TiNbMoAl [#99], sheared by +5.4% between the [001] and [110] axes
functional: HSE06
lowest ω_opt(Γ) (< 0 if imaginary): 153.2 cm^-1

delafossite LaCuO2 [R-3m], +2% uniaxial strain along [11-20]
functional: WC
lowest ω_opt(Γ) (< 0 if imaginary): 117.7 cm^-1

chalcopyrite copper gallium diselenide, pressure: 2 GPa
functional: PBEsol
lowest ω_opt(Γ) (< 0 if imaginary): 60.05 cm^-1
mean phonon thermal conductivity κ_ph at a temperature of 300 K: 10.71 W/mK
in-plane (⊥ c) lattice thermal conductivity at room temperature: 10.57 W/mK
c-axis lattice thermal conductivity at room temperature: 10.99 W/mK
isotopically pure lattice thermal conductivity κ_pure at room temperature, averaged over x, y and z: 10.85 W/mK

YZn3Cu2 [#65]
functional: r2SCAN
lowest ω_opt(Γ) (< 0 if imaginary): 67.87 cm^-1

B2 PdCu, (111) in-plane biaxial strain of -1%
functional: PBEsol
lowest ω_opt(Γ) (< 0 if imaginary): 218.0 cm^-1

Pb5S2Se2Te [#160], ε_[0001] = +2%, uniaxial
functional: HISS
lowest ω_opt(Γ) (< 0 if imaginary): 21.22 cm^-1

Lu2BiAsO8 [#5], (001) in-plane biaxial strain of -2.4%
functional: PBEsol
lowest ω_opt(Γ) (< 0 if imaginary): 90.49 cm^-1
mean electronic dielectric constant ε_∞: 5.270
n_∞ (orientational average): 2.296

PbHgZn2S4 [#160], lattice fixed to that of CdHgZn2S4
functional: PBEsol
lowest ω_opt(Γ) (< 0 if imaginary): -34.50 cm^-1